{"formula": "Ru2IrNiSi8", "sg": "P2/m", "case": "+1% biaxial strain in the (001) plane", "xc": "rev-vdW-DF2", "density of states within about 0.4 eV of the Fermi level [states/eV per atom]": 0.430}
{"formula": "W3ZrS4Te4", "sg": "P3m1", "xc": "r²SCAN+D3(BJ)", "density of states within about 0.4 eV of the Fermi level [states/eV per atom]": 0.267}
{"formula": "TaNbMo2Ni12", "sg": "Pmm2", "case": "-2.25% biaxial strain in the (001) plane", "xc": "DFT (LDA)", "density of states within about 0.4 eV of the Fermi level [states/eV per atom]": 0.645, "energy relative to the unstrained cell [meV/atom]": 17.20, "mean in-plane stress, positive in tension [GPa]": -10.91}
{"formula": "MoTe2", "sg": "Pa-3", "xc": "LDA (VWN)", "density of states within about 0.4 eV of the Fermi level [states/eV per atom]": 0.884, "spin polarisation near the Fermi level [%]": -27.99, "largest spin moment on one atom [μB]": 1.414}
{"formula": "Sn2Te3S", "sg": "Cm", "case": "(010)-plane biaxial strain: -1.5%", "xc": "DFT (LDA)", "density of states within about 0.4 eV of the Fermi level [states/eV per atom]": 0.461}
{"formula": "CdMnSe2", "sg": "R-3m", "case": "+1.5% strain applied along the [0001] axis", "xc": "DFT (PBEsol)", "density of states within about 0.4 eV of the Fermi level [states/eV per atom]": 0.151, "largest spin moment on one atom [μB]": 4.630, "energy relative to the unstrained cell [meV/atom]": 1.249, "uniaxial stress, positive in tension [GPa]": 1.164}
{"formula": "WMo2N3", "sg": "P-6m2", "xc": "DFT (PBE)", "density of states within about 0.4 eV of the Fermi level [states/eV per atom]": 0.469}
{"formula": "TaC", "sg": "P63mc", "case": "initial space group P63mc, form 1", "xc": "DFT (PBE)", "density of states within about 0.4 eV of the Fermi level [states/eV per atom]": 0.418}
{"formula": "ReMoO6", "sg": "P6/mmm", "case": "(10-10)-plane biaxial strain: +1%", "xc": "DFT (PBE)", "remark": "doubtful", "density of states within about 0.4 eV of the Fermi level [states/eV per atom]": 0.235}
{"formula": "W3MoS2Te6", "sg": "Pm", "case": "-1.2% strain applied along the [100] axis", "xc": "rev-vdW-DF2", "density of states within about 0.4 eV of the Fermi level [states/eV per atom]": 0.294, "energy relative to the unstrained cell [meV/atom]": 1.289, "uniaxial stress, positive in tension [GPa]": -1.633}
{"formula": "VSnTe4", "sg": "P3m1", "case": "ferromagnetic", "xc": "PBE+D3(BJ)", "density of states within about 0.4 eV of the Fermi level [states/eV per atom]": 0.753, "spin polarisation near the Fermi level [%]": 45.60, "largest spin moment on one atom [μB]": 1.612}
{"formula": "Fe2CoPtB2", "sg": "Pma2", "xc": "r²SCAN+rVV10", "density of states within about 0.4 eV of the Fermi level [states/eV per atom]": 0.525, "spin polarisation near the Fermi level [%]": -49.16, "largest spin moment on one atom [μB]": 2.748}
{"formula": "ScB5P6", "sg": "Amm2", "xc": "DFT (LDA)", "density of states within about 0.4 eV of the Fermi level [states/eV per atom]": 0.259}
{"formula": "Mn2Pt2GaBi", "sg": "R3m", "case": "spin polarization neglected", "xc": "PW91", "density of states within about 0.4 eV of the Fermi level [states/eV per atom]": 1.928}
{"formula": "Hf7ZrC8", "sg": "C2/m", "case": "5 GPa", "xc": "optB86b-vdW", "density of states within about 0.4 eV of the Fermi level [states/eV per atom]": 0.142}
{"formula": "Hf4Zr3N7", "sg": "R-3m", "case": "+1% strain applied along the [0001] axis", "xc": "DFT (PBEsol)", "density of states within about 0.4 eV of the Fermi level [states/eV per atom]": 0.301, "energy relative to the unstrained cell [meV/atom]": 1.205, "uniaxial stress, positive in tension [GPa]": 3.400}
{"formula": "Na2Mn3TaO8", "sg": "R-3m", "xc": "WC", "remark": "not the ground state", "density of states within about 0.4 eV of the Fermi level [states/eV per atom]": 0.438, "spin polarisation near the Fermi level [%]": 84.98, "largest spin moment on one atom [μB]": 3.706}
{"formula": "HfTi2V3N6", "sg": "C2/m", "case": "+2% strain along [001], no Poisson relaxation", "xc": "DFT (r2SCAN)", "density of states within about 0.4 eV of the Fermi level [states/eV per atom]": 0.556, "uniaxial stress, positive in tension [GPa]": 9.239}
{"formula": "Ta3HfC2", "sg": "P63/mmc", "xc": "AM05", "density of states within about 0.4 eV of the Fermi level [states/eV per atom]": 0.583}
{"formula": "PtNiGe", "sg": "Pm", "xc": "DFT (PBEsol)", "density of states within about 0.4 eV of the Fermi level [states/eV per atom]": 0.296}
{"formula": "cubic Heusler Mn3Ga", "case": "spin polarization neglected", "xc": "DFT (LDA)", "density of states within about 0.4 eV of the Fermi level [states/eV per atom]": 1.651}
{"formula": "Sb3O7F", "sg": "Cmmm", "case": "+2% biaxial strain in the (010) plane, other dimensions held", "xc": "DFT (PBE)", "density of states within about 0.4 eV of the Fermi level [states/eV per atom]": 0.115, "energy relative to the unstrained cell [meV/atom]": 12.65, "mean in-plane stress, positive in tension [GPa]": 7.757}
{"formula": "La2BiSb3", "sg": "Aem2", "case": "(001)-plane biaxial strain: -3%", "xc": "DFT (PBEsol)", "remark": "doubtful", "density of states within about 0.4 eV of the Fermi level [states/eV per atom]": 0.437, "energy relative to the unstrained cell [meV/atom]": 21.23}
{"formula": "VW2MoS8", "sg": "P3m1", "case": "at 1 GPa", "xc": "SCAN", "density of states within about 0.4 eV of the Fermi level [states/eV per atom]": 0.102, "spin polarisation near the Fermi level [%]": -41.11, "largest spin moment on one atom [μB]": 0.952}